hydroxylated α-Al2O3(0001), with 15.3 bridging OH per nm², surface O atom (bonded to H and 2 Al, and to Fe of the adsorbate; donating 2 H bonds to O; 0.1 Å above the adsorbate-free surface's top heavy atom) beside the adsorbed product of the step Fe(CO)5 → Fe(CO)4* + CO, coverage 0.73 per nm²
functional: r²SCAN+rVV10
remark: the product may have lower forms
d_O-H: 0.98 Å
shortest O–Al bond: 1.87 Å
length of the longest oxygen–aluminum bond: 2.06 Å
surface–adsorbate O–Fe bond length: 2.14 Å
H···O length of the shortest donated hydrogen bond: 2.07 Å

amorphous SiO2 with 4.1 OH groups/nm², O atom (in C2H7O3Si; bonded to H and Si; donating an H bond to O) of the adsorbed product of the step O-Si(OMe)3* + H2O → O-Si(OH)(OMe)2* + MeOH (earlier: Si(OMe)4 binds at O-H and loses OMe as MeOH), coverage 0.69 per nm²
functional: r²SCAN+rVV10
remark: one small patch, and a learned potential made the glass; the surface is metastable, as it has a lower form; the product may have lower forms
d_O-H: 0.97 Å
d_O-Si: 1.61 Å
H···O hydrogen-bond length (as donor): 1.86 Å
height relative to the topmost heavy atom of the surface before adsorption: 1.1 Å